Crystal; System; Method; Remark; Result
hydroxylated monoclinic HfO2(-111) surface with 2.3 terminal and 2.3 bridging OH groups per nm²; MoF6 adsorbed, surface cell area 1.31 nm²; transition-state theory on r2SCAN+rVV10; "not checked against measurements; includes a rearrangement of the surface; the adsorbed molecule has a nearly broken bond; the reference surface relaxed to a lower form"; "Arrhenius activation energy of molecular desorption at 250 °C 2.64 eV; log10 of the prefactor of molecular desorption in s⁻¹ at 250 °C 18.8; log10(k_des/s⁻¹) for molecular desorption at 150 °C -12.7; log10(k_des/s⁻¹) for molecular desorption at 250 °C -6.6; log10(k_des/s⁻¹) for molecular desorption at 350 °C -2.6; log10(k_des/s⁻¹) for molecular desorption at 450 °C 0.3"
methyl-terminated amorphous SiO2 with residual OH (2.8 Si-CH3 and 1.4 OH per nm²), a model of SiOCH; "reaction O-H* + Ru(tmm)(CO)3 → O-Ru(CO)3(tmm·H)* (Ru(tmm)(CO)3 = tricarbonyl(trimethylenemethane)ruthenium) at a full inhibitor layer of (3-aminopropyl)triethoxysilane (bound by APTES + H* → SiC7H18NO2* + C2H6O; 0.7 per nm²), in-plane cell area 1.45 nm², pressure of the gas 10 Pa"; transition-state theory on ωB97M-V//r2SCAN+rVV10; "not checked against measurements; one patch of a glass that a learned potential made; the product can fall back, so it assumes a further step that takes 1 s; the slab may have a lower form; with estimated vibrations"; "base-10 logarithm of the per-site net rate in s⁻¹ at 150 °C, assuming no competing reactions -14.0; base-10 logarithm of the per-site net rate in s⁻¹ at 250 °C, assuming no competing reactions -12.4; base-10 logarithm of the per-site net rate in s⁻¹ at 350 °C, assuming no competing reactions -12.6"
clean (100) surface of TiN; "Mo(CO)6 adsorbed on a full inhibitor layer of aniline (bound by aniline → C6H6N* + ½ H2; 4.5 per nm²), less one molecule per cell,, surface cell area 1.78 nm²"; transition-state theory on rev-vdW-DF2//r2SCAN+rVV10; "not checked against measurements; its electronic state is in doubt; with estimated vibrations"; "Arrhenius activation energy of molecular desorption at 250 °C 0.36 eV; log10(k_des/s⁻¹) for molecular desorption at 150 °C 12.1; log10(k_des/s⁻¹) for molecular desorption at 250 °C 12.9"